DFT results

crystal & symmetry & system & functional & remark & result & measured \\
\hline
Zr4MoZn3 & Im-3m & - & r2SCAN & - & surface energy of the lowest termination of the easiest face 1.64 J/m²; work function of the lowest termination of the easiest face 4.02 eV & - \\
Zr10C9 & C2/c & - & r2SCAN & - & elongation of the equilibrium shape 1; flatness of the equilibrium shape 1; share of the equilibrium shape on its main form of face 65 %; mean surface energy of the equilibrium shape 1.77 J/m²; formation energy of a 5 nm particle -0.761 eV per atom; sphericity of the equilibrium shape 0.81 & - \\
Sb2Te3 & C2/m & - & r2SCAN+D4 & - & energy of a vacancy of Te in a face 1.03 eV & - \\
SrRh2Sb2 & P4/nmm & - & r2SCAN+rVV10 & - & volume 21.8 Å³/atom & - \\
CaRh2P2 & I4/mmm & (001) surface & r2SCAN & - & work function 2.53 eV & - \\
Ba2Lu2O5 (010) & Ima2 & - & r2SCAN & - & surface energy 1.09 J/m2 & - \\
InRuO4 & P2/c & (11-1) surface & r2SCAN & - & ionization potential 6.30 eV & - \\
CuC2H4SI & P-1 & - & r2SCAN+rVV10 & - & formation energy -0.15 eV/atom & - \\
Tb2Pt12Si7 & P-3 & - & r2SCAN & - & volume 15.8 Å³/atom & - \\
O1-NiO2 & P-3m1 & - & r2SCAN+U+rVV10 & - & volume 9.6 Å³/atom & - \\
Cu5Ge2Se7 & C2 & - & r2SCAN & - & density 5.67 g/cm³; energy above competing phases -2 meV/atom; cohesive energy 3.52 eV/atom; states at Fermi level 0.36 per eV per atom & - \\
Y5BTe4 & I4/m & - & r2SCAN+rVV10 & - & bulk modulus 64 GPa & - \\
ScPtSi & Pnma & (100) surface & r2SCAN & - & work function 2.78 eV & - \\
Lu16O16TeSe7 & C2/m & - & r2SCANh & - & volume 16.4 Å³/atom & - \\
Mn3CrSe6 & R-3 & - & r2SCAN & - & shear modulus 26 GPa; Young's modulus 67 GPa & - \\
orthorhombic La2Ti2O7 & Cmc21 & - & HSE06 (on a learned potential's structures, which DFT didn't relax again where its forces were small, with any size correction from that potential's own relaxations, and in HSE06's lattice) & here with no correction for the supercell's size & migration barrier for O by vacancies in all three directions, by HSE06 1.77 eV & - \\
MgCd2S3 & Cmc21 & - & DD-r2SCANH with spin-orbit coupling & - & excess of the least direct gap over the band gap by DD-r2SCANH 0.00 eV & - \\
Li2Cu3Zn & R-3m & - & r2SCAN & - & density 5.43 g/cm³; energy above competing phases -13 meV/atom; cohesive energy 2.82 eV/atom; states at Fermi level 0.29 per eV per atom & - \\
Na2BaTa2O7 & I4/mmm & - & r2SCAN+rVV10 & - & magnetic moment 0.00 μB/atom & - \\
monoclinic CaGa2O4 & - & Fe substituting for Ga (FeGa) & the study of a defect (r2SCAN, against HSE06's band edges) & - & defect's formation energy in mid-gap, under the growth that favours it 0.33 eV & - \\
CaLaPd & Cmcm & - & r2SCAN+rVV10 & - & energy of the cheapest swap of two unlike atoms 0.52 eV & - \\
NiAs-type ScTe & - & - & r2SCAN+rVV10 & - & bulk modulus 70 GPa & - \\
γ-Ca2SiO4 & - & - & r2SCAN & - & static dielectric constant 7.6 & - \\
pyrochlore Y2Mn2O7 & - & - & r2SCAN & - & density 5.47 g/cm³; energy above competing phases -76 meV/atom; cohesive energy 6.09 eV/atom & - \\
Ce3Al4Si6 (10-13) & P-3m1 & - & r2SCAN & - & surface energy 0.83 J/m2 & - \\
orthorhombic MnCoSi & Pnma & (101) surface & r2SCAN & on (101), nearest to Co & barrier to splitting gaseous H2 in r2SCAN 0.1 eV; transition-state energy for splitting H2 in r2SCAN 0.10 eV & - \\
GdIr3B2 & P6/mmm & - & r2SCAN & - & volume 13.4 Å³/atom & - \\
Er2CdS4 & Fd-3m & - & r2SCAN+rVV10 & - & density 5.58 g/cm³; energy above competing phases -13 meV/atom & density 5.47 g/cm³ (spinel, X-ray density) \\
NbBe3 & R-3m & face: (0 0 1) & r2SCAN & - & mean surface energy of the equilibrium shape 2.82 J/m²; share of the equilibrium shape on its main form of face 24 %; flatness of the equilibrium shape 1; elongation of the equilibrium shape 1.03; sphericity of the equilibrium shape 0.97; formation energy of a 5 nm particle -0.030 eV per atom & - \\
CsCl-type IrAl (211) & - & - & r2SCAN+rVV10 & - & work function 4.93 eV & - \\
RbCuZrTe3 & P21/m & (10-2) surface & r2SCAN+rVV10 & - & surface energy 0.39 J/m2 & - \\
CsAgZrTe3 (001) & Cmcm & - & r2SCAN+rVV10 & - & surface energy 0.40 J/m2 & - \\